Calculations on H2 adsorbed on β-Si3N4(0001) with 6.0 OH and 6.0 NH per nm², carrying the product of O-H* + Ru(dmpd)2 → O-Ru(dmpd)* + Hdmpd (1.50 nm² supercell, gas pressure 10 Pa) with transition-state theory on rev-vdW-DF2//r²SCAN+rVV10 (remark: not checked against measurements; the precursor's own reaction is doubtful; the slab has a lower form) yield a log10 θ_mol,eq (fractional, non-reactive) at 250 °C of -9.5.

Calculations on the reaction SiMe2(NMe2)2 → SiMe2(NMe2)* + NMe2* (with one of the surface's OH pulled off it and onto the Si in the product's settled form, so that the unit has no bond to the surface; SiMe2(NMe2)2 = bis(dimethylamino)dimethylsilane) on amorphous Al2O3 with 7.2 OH/nm² (1.11 nm² supercell, gas pressure 10 Pa) with transition-state theory on HSE06-D3(BJ)//r²SCAN+rVV10 (remark: r2SCAN+rVV10 missed its lab check on sticking probabilities; a product has no bond to the surface, and might desorb; one patch of a glass that a learned potential made; other bonds change too; the product can fall back, so it assumes a further step that takes 1 s; the saddle covers only part of the step; the slab has a lower form; with estimated vibrations) yield a log10 of the site-normalised net rate (s⁻¹) at 150 °C, parallel reactions not considered of -10.2, a log10 of the site-normalised net rate (s⁻¹) at 250 °C, parallel reactions not considered of -9.3, a log10 of the site-normalised net rate (s⁻¹) at 350 °C, parallel reactions not considered of -8.7 and a log10 of the site-normalised net rate (s⁻¹) at 450 °C, parallel reactions not considered of -8.3.

With transition-state theory on r²SCAN+rVV10, we obtain for the reaction C2H5S* → C2H4 + S* + H* at a full inhibitor layer of diethyl sulfide (bound by Et2S → C2H5S* + C2H5*; 2.2 per nm²) on clean TiN(100) (simulation cell cross-section 1.78 nm²) (remark: this method missed its lab check on layers' densities and losses; with estimated vibrations) a log10 of the site-normalised net rate (s⁻¹) at 150 °C, parallel reactions not considered of -9.3, a log10 of the site-normalised net rate (s⁻¹) at 250 °C, parallel reactions not considered of -5.0, a log10 of the site-normalised net rate (s⁻¹) at 350 °C, parallel reactions not considered of -2.0 and a log10 of the site-normalised net rate (s⁻¹) at 450 °C, parallel reactions not considered of 0.2.

With transition-state theory on optB88-vdW//r²SCAN+rVV10, we obtain for the reaction [C4H9S]* + CoCp(CO)2 → [C4H9S]Co(C5H5)(CO)* + CO (CoCp(CO)2 = dicarbonyl(cyclopentadienyl)cobalt) at a full inhibitor layer of butanethiol (bound by BuSH → C4H9S* + ½ H2; 6.1 per nm²), less one molecule per cell, on clean (111) surface of copper (1.48 nm² supercell, gas pressure 10 Pa) (remark: not checked against measurements; the top may be a constrained point on the way into the layer; with estimated vibrations) an Arrhenius activation energy at 250 °C, relative to the adsorbed state of 2.16 eV, a log10 of the first-order rate constant for reaction of the adsorbed species, in s⁻¹, at 250 °C of -8.3, a log k_b (base 10, backward reaction, s⁻¹) at 250 °C of 10.8 and a log10 of the fraction of impinging molecules that react at 250 °C of -20.3.

With optB88-vdW//r²SCAN+rVV10, we obtain for the reaction Ru(tmm)(CO)3 → C7H5O3Ru* + H* (by C-H scission; Ru(tmm)(CO)3 = tricarbonyl(trimethylenemethane)ruthenium) at a full inhibitor layer of butyl(dimethylamino)dimethylsilane (bound by SiMe2(nBu)(NMe2) → SiC8H20N* + ½ H2; 1.9 per nm²) on clean (0001) surface of ruthenium (simulation cell cross-section 1.57 nm²) (remark: not checked against measurements; a higher saddle may lie on the way; the inhibitors move aside, over an unknown barrier; the top may be a constrained point on the way into the layer) an E_TS relative to the separated reactants of -0.37 eV and a shift of the transition-state energy by the inhibitor, inhibited less uninhibited surface, each at its best site of 2.35 eV.

With transition-state theory on optB88-vdW//r²SCAN+rVV10, we obtain for H2O adsorbed on a full inhibitor layer of trimethoxy(phenyl)silane (bound by SiPh(OMe)3 → SiC9H13O3* + ½ H2; 1.3 per nm²) on clean (110) surface of tungsten (1.48 nm² supercell, gas pressure 10 Pa) (remark: r2SCAN+rVV10 missed its lab check on layers' densities and losses; includes a rearrangement of the surface; some of the layer's molecules broke further as it was packed) a log10 θ_mol,eq (fractional, non-reactive) at 250 °C of -4.4.

With transition-state theory on optB88-vdW//r²SCAN+rVV10, we obtain for the reaction Ru(PhEt)(Et-chd) → RuC16H22(H)* (in which its Ru-C bond parts, with what it took from the surface in brackets; Ru(PhEt)(Et-chd) = (1-ethyl-1,4-cyclohexadiene)(ethylbenzene)ruthenium) on (101) surface of α-cristobalite SiO2 with 4.9 Si–H bonds per nm² (1.63 nm² supercell, gas pressure 10 Pa) (remark: r2SCAN+rVV10 missed its lab check on sticking probabilities; a lower path may exist; with estimated vibrations) a log10 of the first-order rate constant for reaction of the adsorbed species, in s⁻¹, at 250 °C of -1.5.

With r²SCAN+rVV10, we obtain for the reaction MoO2Cl2 → MoO2Cl* + Cl* (with one of the surface's O pulled off it and onto the Mo in the product's settled form) on a-HfO2 with 6.7 F/nm² (simulation cell cross-section 1.19 nm²) (remark: one patch of a glass that a learned potential made; the slab has a lower form) an atoms-in-molecules (AIM) charge of the reacting Hf atom at the transition state of 2.71 e, an atoms-in-molecules (AIM) charge of the reacting O atom at the transition state of -1.22 e, an atoms-in-molecules (AIM) charge of the reacting Mo atom at the transition state of 2.58 e and an atoms-in-molecules (AIM) charge of the reacting Cl atom at the transition state of -0.72 e.